Computed values

DFT-PBEsol predicts that Cs2UO4 (space group I4/mmm) (under biaxial strain of +2.25% in the (001) plane) (remark: without LO-TO splitting) has a highest-frequency Γ mode without LO–TO splitting of 684 cm^-1.

DFT-r2SCAN predicts that Rh8Cu (space group I4/mmm) (remark: doubtful: it includes the strain energy of another functional's geometry) has a ΔE_f of 0.06 eV/atom.